Simulation summary

Crystal & Space group & Case & Functional & Remark & Vacancy-induced change in total magnetic moment [Bohr magnetons] \\
\hline
Ni$_5$PtZn$_2$ & P-4m2, no. 115 & neutral Zn vacancy ($\mathrm{V_{Zn}}$) & r2SCAN & - & 0.93 \\
Bi$_2$Zn$_2$Sb$_4$Te$_4$Se$_3$S$_4$ & P-3m1, no. 164 & neutral Zn vacancy ($\mathrm{V_{Zn}}$) & r2SCAN+rVV10 & - & 0.00 \\
SiAs$_2$O$_7$ & P2$_1$, no. 4 & neutral O vacancy ($\mathrm{V_{O}}$) & r2SCAN & - & 0.00 \\
SrTi$_4$(AsO$_4$)$_6$ & R-3, no. 148 & neutral O vacancy ($\mathrm{V_{O}}$) & r2SCAN & - & 0.00 \\
Y$_3$IrIn$_5$ & P-62m, no. 189 & neutral In vacancy ($\mathrm{V_{In}}$) & r2SCAN & - & 0.00 \\
TaPd$_2$Cu & P4/mmm, no. 123 & neutral Cu vacancy ($\mathrm{V_{Cu}}$) & r2SCAN & - & 0.00 \\
Na$_3$LiMo$_6$Se$_8$ & P-1, no. 2 & neutral Se vacancy ($\mathrm{V_{Se}}$) & r2SCANh & - & 0.00 \\
Na$_2$FeAlO$_4$ & C222$_1$, no. 20 & neutral O vacancy ($\mathrm{V_{O}}$) & r2SCAN+U & - & 0.00 \\
Ag$_2$BeSiO$_4$ & Pca2$_1$, no. 29 & neutral O vacancy ($\mathrm{V_{O}}$) & HSE06 & - & 0.00 \\
garnet-type Mn$_3$Al$_2$Ge$_3$O$_{12}$ & - & neutral O vacancy ($\mathrm{V_{O}}$) & r2SCAN+U & - & 0.00 \\
B-tantalum pentoxide & - & neutral O vacancy ($\mathrm{V_{O}}$) & r2SCAN & - & 0.00 \\
Sr$_{23}$SiO$_{24}$ & Pm, no. 6 & neutral Sr vacancy ($\mathrm{V_{Sr}}$) & r2SCAN & - & 0.00 \\
Pm$_2$Ti$_2$O$_7$ & Fd-3m, no. 227 & neutral O vacancy ($\mathrm{V_{O}}$) & r2SCAN & 4f moments left out & 0.00 \\
Ru$_2$TaWO$_8$ & Imm2, no. 44 & neutral O vacancy ($\mathrm{V_{O}}$) & r2SCAN & - & -0.01 \\
CaCd$_2$Zn$_3$ & Cmmm, no. 65 & neutral Zn vacancy ($\mathrm{V_{Zn}}$) & r2SCAN & - & 0.00 \\
Cs$_2$AgTaTe$_4$ & Fddd, no. 70 & neutral Ag vacancy ($\mathrm{V_{Ag}}$) & r2SCAN+rVV10 & - & 0.00 \\